Simulation summary

## Cl⁺ fragment ion production via e⁻ + PFCl2 → PFCl + Cl⁺ + 2e⁻ in the gas phase
ωB97M-V//ωB97X-D3(BJ) results
remark: not checked against measurements
thermodynamic threshold energy at 0 K: 16.52 eV

## wurtzite GaN [P6_3mc], boron in an interstitial position (B_i), q = +3, w/o free-carrier scattering, directional avg.
HSE06 (partly with r2SCAN force constants) + T-matrix and Boltzmann transport results
remark: the same calculation in r2SCAN missed its lab check on dopants that give free carriers; the defect's scattering is probably a little low; from a small supercell, whose images affect the defect strongly
κph (T = 300 K, n_def = 1 × 10¹⁷ cm⁻³): 237 W/(m K)
lattice component of the thermal conductivity at room temperature with 1 × 10¹⁸ defects per cm³: 222 W/(m K)
lattice heat conductivity for 1 × 10¹⁹ defects per cubic centimeter at room temperature: 161 W/(m K)
lattice thermal conductivity at room temperature for a defect concentration of 1 × 10²⁰ cm⁻³: 69.0 W/(m K)

## SiI3 adsorbed on Mo(110)
rev-vdW-DF2 results
remark: some starts fell apart, so it may be short-lived
adsorbate net charge from Bader charge analysis: -0.72 e
work function change upon adsorption at one adsorbate per 1.12 nm²: -0.63 eV
maximum harmonic vibrational wavenumber of the adsorbate: 242 cm^-1

## amorphous SiO2 with 4.1 OH/nm², band of the O-H stretch of hydrogen-bonded OH bonded to Si (the lower in wavenumber of 2 such; one mode per cell) at the reacting site before the step O-H* + O-SiCl3* → (O)2SiCl2* + HCl (earlier: SiCl4 binds at O-H and loses Cl as HCl), simulation cell of 1.5 nm²
PBEsol results
remark: not checked against measurements; one small patch, and a learned potential made the glass
infrared band strength per cell for out-of-plane polarisation: 0.2 km/mol

## the gas-phase dissociation MoO2FCl⁺ → MoOFCl⁺ + O
ωB97M-V//ωB97X-D3(BJ) results
remark: not checked against measurements
0 K dissociation energy: 3.50 eV

## borophosphosilicate glass (BPSG) with 3 B and 2 P atoms per 14 Si atoms (Si28B6P4O75 cell), reaction B-O + HF → B-F + H-O of one molecule with one B-O bond, for one 1.36 Å bond taken as typical, with O (linking 1 B and 1 Si at 124°) displaced from the attacked B (3-fold coordinated by O)
r2SCAN+rVV10 results
remark: barely checked against measurements; the glass is a bond-switching model; probably about 0.2 eV too low, to judge by coupled cluster on molecules; the attacked bond doesn't fully break
transition state energy ETS (referenced to the free gas and pristine glass): 0.79 eV
energy barrier relative to the most stable pre-reaction complex at the bond: 1.25 eV

## rhenium cobalt boride ReCoB [Pnma], r²SCAN meta-GGA geometry, axes labelled c, a, b from longest to shortest
r2SCAN results
vF (Fermi-surface average): 2.43 ×10⁵ m/s

## aqueous ligand substitution [Zr(OH)4(H2O)2] + H⁺ + Cl⁻ → [ZrCl(OH)3(H2O)2] + H2O
PBE0-D3(BJ)/SMD//B3LYP-D4 with 12 explicit outer waters results
remark: not checked against measurements, and ωB97M-V/SMD's mean absolute error on binding constants is 1.8 log units
log K at 25 °C: 1.6

## gas-phase dissociative electron attachment e⁻ + nBuSH → CH3CH2CH2CH2S + H⁻, parent molecule: 1-butanethiol
CCSD(T)//ωB97X-D3(BJ) results
remark: not checked against measurements
thermodynamic threshold energy at 0 K: 2.95 eV

## W(110) with a terrace F coverage of 0.9 nm⁻², etch step *WF3 + *F → WF4(g) (the W is an adatom, and takes F from the terrace), cell area 1.13 nm²
RPBE//r2SCAN+rVV10 results
remark: not checked against measurements
reaction energy to the adsorbed products, before desorption: 0.28 eV

## indium zinc oxide (amorphous, 1 In per 1 Zn), O atom (bonded to 3 In and 1 Zn; to 4 In without the defect; 3.51 Å from the defect) at interstitial H (charge +1; as a hydroxyl; nearest metals In at 2.5 Å, In at 2.7 Å, In at 2.7 Å, Zn at 2.8 Å and Zn at 2.9 Å)
LAK on r2SCAN geometries results
remark: such values missed their lab check; a learned potential made the glass; includes a lasting rearrangement of the glass
oxygen-17 quadrupolar coupling C_Q: 2.27 MHz

## L12 Al3Sc Σ5 (210)[001] symmetric tilt boundary with S replacing Sc, with 2.68 solute atoms per square nanometre
r2SCAN + Landauer transport results
remark: this method missed its lab check on pure metals' clean boundaries; may not be converged
added area-specific resistance vs. the undoped boundary: 0.64 fΩ m²
specific resistance: 2.18 fΩ m²
mean electron reflection probability: 55.6 %
specific Landauer conductance (per unit area): 0.2555 ×10¹⁵ S/m²

## free-standing (-101) slab of monoclinic (P21/c) ZrO2 with 8 cation layers, 3 NH3 adsorbed on each surface per 35 Å² cell
r2SCAN+rVV10 results
remark: not checked against measurements; some molecules are loosely bound and turn easily; sensitive to the arrangement of H
average bond length of OH bonded to 1 cation on the surface with the lower vacuum level: 2.15 angstrom
average net Bader charge of OH with 1 cation neighbor at the lower-vacuum-level surface: -0.73 e

## near-interface O vacancy in a-Al2O3/β-Ga2O3(-201), 1.0 Å into the amorphous Al2O3 from interface 2, at a site bonded to 3 Al, Fermi level at the VBM of β-Ga2O3, against O2 molecules
HSE06 results
remark: one site in one model; a lower structure may be missing; not checked against measurements
defect formation energy E_f for q = +2: -2.59 eV

## gas-phase reaction RuCl3 → RuCl2 + Cl
a collision-limit estimate on r2SCAN-D4//PBE0-D3(BJ) results
remark: not checked against measurements; spin-orbit coupling is treated only roughly
log10 of an upper bound on the high-pressure rate constant in s⁻¹ at 200 °C: -15.2
log10 of an upper bound on the high-pressure rate constant in s⁻¹ at 300 °C: -9.9
log10 of an upper bound on the high-pressure rate constant in s⁻¹ at 400 °C: -6.1

## N2O adsorbed on fluorinated monoclinic HfO2(-111), with 18.3 F per nm², coverage 0.76 per nm², intact
r2SCAN+rVV10 results
remark: the surface is metastable, as it has a lower form
Q_Bader(adsorbate), net: 0.03 e
vacuum level shift upon adsorption: -0.25 eV

## perovskite phase of SrHfO3, monodomain (001) epilayer at 0 K, +1% equibiaxial strain, Pnma, pseudocubic a ≤ b, fixed-strain boundary conditions
LDA results
remark: not checked against measurements
min. principal dielectric constant (static): 27.6
second-largest principal static dielectric constant: 28.0
static dielectric constant εs (largest principal component): 33.2

## amorphous Ga2O3, O atom (bonded to 3 Ga at 1.89 to 1.94 Å) (the lower in coupling of 2 such), defect-free, quenched sample 3
r2SCAN results
remark: such values missed their lab check; a learned potential made the glass
oxygen-17 quadrupolar coupling C_Q: 5.47 MHz
electric-field-gradient (EFG) asymmetry η: 0.71

## a single Ru adatom on Cu(100) with Ge in a quarter of its top layer
r2SCAN+rVV10 results
remark: the adatom is metastable, as it's lower once it enters or rearranges the surface; functionals disagree on its spin; the added element's arrangement is assumed
distance to the closest Ge atom at the energetically most favorable site: 2.36 angstrom
height above the topmost atom of the clean surface at the most stable adsorption site: 1.49 angstrom
Bader charge at the preferred adsorption site: -0.09 e
Hirshfeld spin moment (absolute value) of the adsorbed atom at its global-minimum adsorption site: 1.92 μ_B

## transition state for N diffusion into Rh(110), N at 1.6 at./nm², between its strongest binding sites 0 to 2.15 Å and 2.15 to 4.3 Å under the surface
rev-vdW-DF2 results
remark: run without spin, though it may be magnetic
N height above the topmost atoms of the clean surface: -3.15 angstrom
shortest d(N–Rh): 1.83 angstrom
Bader effective charge of N: -0.75 e

## a free-standing (101) film of 8 cation layers cut from polar orthorhombic (Pca21) Hf0.5Zr0.5O2, polar axis c, Hf and Zr in alternate planes, at +3% biaxial strain, with 1 × (OH⁻ added on the positive face and H⁺ added on the negative face) per 39 Å² cell
one-shot HSE06 on r2SCAN+rVV10 orbitals and geometries results
remark: not checked against measurements; sensitive to the arrangement of H
ionisation energy change ΔIE from the bare film (bulk band-edge reference, two-face average): 0.24 eV

## substitutional Mo on the Pd site in amorphous Pd80Si20, averaged over sites
PBEsol on r2SCAN geometries results
remark: not checked against measurements; a learned potential made the glass; only 1 site gave a value; sites were chosen for an easy hop of the host's atom
attractive interaction energy with a neighbouring Pd vacancy (negative if repulsive): -0.20 eV

## fcc-Cu(111)/hcp-Ru(0001)/fcc-Cu(111) with a 2-atomic-layer Ru film, bottom/middle/top, surface cell ratio 13:12:13, ε_max = 1.8%, in-plane rotation of close-packed rows between adjacent crystals 16° (lower interface), 16° (upper interface), leads co-oriented
r2SCAN results
remark: an idealized interface
net charge per unit area of the bottom Cu from Bader analysis: 0.1 e/nm²
Bader net charge per nm² of interface, Ru: -0.2 e/nm²
net charge per unit area of the top Cu from Bader analysis: 0.1 e/nm²

## α-Al2O3 [R-3c], P on O's site, charge +5, P relaxed off the site, like an interstitial beside a vacancy, no free-carrier scattering, averaged over directions
PBEsol (partly with r2SCAN force constants) + T-matrix and Boltzmann transport results
remark: the same calculation in r2SCAN missed its lab check on dopants that give free carriers; the defect's scattering is probably a little low
defect concentration nd that lowers κL by 10% at room temperature: 1.3e+19 cm^-3
defect concentration nd that lowers κL by 50% at room temperature: 1.8e+20 cm^-3